crystal; space group; system; theory; remark; result
CuRhSnS4; #74; -; a search for surface states (r2SCAN); may differ on a face or cut of like energy; calculated total extent of surface states into the band gap 0.87 eV
Cd5TeS4; #82; -; a search for surface states (r2SCAN); may differ on a face or cut of like energy; "calculated total extent of surface states into the band gap 0.01 eV; calculated intrusion of filled surface bands into the bulk gap 0.01 eV; calculated intrusion of empty surface bands into the bulk gap 0.00 eV"
LuAgSe2; #19; face: (0 0 1), atoms: as cut; a search for surface states (r2SCAN+rVV10); -; "calculated total extent of surface states into the band gap 0.08 eV; calculated intrusion of filled surface bands into the bulk gap 0.00 eV; calculated intrusion of empty surface bands into the bulk gap 0.08 eV"
Ag2HgSiTe4; I-4; -; a search for surface states (r2SCAN+rVV10); a learned potential puts a cut that couldn't be used 0.07 J/m² lower; "calculated total extent of surface states into the band gap 0.00 eV; calculated intrusion of filled surface bands into the bulk gap 0.00 eV; calculated intrusion of empty surface bands into the bulk gap 0.00 eV"
Cu2BeGeTe4; #82; face: (1 0 2); a search for surface states (r2SCAN); a narrow gap among heavy atoms, without spin-orbit coupling; calculated total extent of surface states into the band gap 0.27 eV
Sn3WO6; C2/c; -; a search for surface states (r2SCAN); -; "calculated total extent of surface states into the band gap 0.00 eV; calculated intrusion of filled surface bands into the bulk gap 0.00 eV; calculated intrusion of empty surface bands into the bulk gap 0.00 eV"
Ga4SnO8; #12; face: (2 0 -1), atoms: as cut; a search for surface states (r2SCAN); -; "calculated total extent of surface states into the band gap 1.85 eV; calculated intrusion of filled surface bands into the bulk gap 1.83 eV; calculated intrusion of empty surface bands into the bulk gap 0.02 eV"
Cd2ZnSe3; Cc; -; a search for surface states (r2SCAN+rVV10); may differ on a face or cut of like energy; "calculated total extent of surface states into the band gap 0.00 eV; calculated intrusion of filled surface bands into the bulk gap 0.00 eV; calculated intrusion of empty surface bands into the bulk gap 0.00 eV"
Ba3ZnO4; #62; -; a search for surface states (r2SCAN); may differ on a face or cut of like energy; "calculated total extent of surface states into the band gap 1.44 eV; calculated intrusion of filled surface bands into the bulk gap 0.06 eV; calculated intrusion of empty surface bands into the bulk gap 1.38 eV"
AgCdAlTe3; #20; -; a search for surface states (r2SCAN+rVV10); may differ on a face or cut of like energy; "calculated total extent of surface states into the band gap 0.00 eV; calculated intrusion of filled surface bands into the bulk gap 0.00 eV; calculated intrusion of empty surface bands into the bulk gap 0.00 eV"
Ga2Si2O7; #15; -; a search for surface states (r2SCAN); may differ on a face or cut of like energy; "calculated total extent of surface states into the band gap 0.64 eV; calculated intrusion of filled surface bands into the bulk gap 0.09 eV; calculated intrusion of empty surface bands into the bulk gap 0.55 eV"
MgAl2SiN4; Pc; face: (0 1 0); a search for surface states (r2SCAN); -; "calculated total extent of surface states into the band gap 1.78 eV; calculated intrusion of filled surface bands into the bulk gap 0.56 eV; calculated intrusion of empty surface bands into the bulk gap 1.21 eV"
ilmenite-type MgGeO3; #148; face: (1 0 4); a search for surface states (r2SCAN); -; "calculated total extent of surface states into the band gap 1.31 eV; calculated intrusion of filled surface bands into the bulk gap 1.02 eV; calculated intrusion of empty surface bands into the bulk gap 0.29 eV"
chalcopyrite CuGaS2; I-42d; face: (1 1 0), atoms: as cut; a search for surface states (r2SCAN); -; "calculated total extent of surface states into the band gap 0.75 eV; calculated intrusion of filled surface bands into the bulk gap 0.17 eV; calculated intrusion of empty surface bands into the bulk gap 0.58 eV"
AgCuAl2Te4; #82; face: (1 0 2); a search for surface states (r2SCAN); -; "calculated total extent of surface states into the band gap 0.42 eV; calculated intrusion of filled surface bands into the bulk gap 0.08 eV; calculated intrusion of empty surface bands into the bulk gap 0.34 eV"
La2GaN3; #15; face: (1 0 -1); a search for surface states (r2SCAN); -; "calculated total extent of surface states into the band gap 0.07 eV; calculated intrusion of filled surface bands into the bulk gap 0.00 eV; calculated intrusion of empty surface bands into the bulk gap 0.07 eV"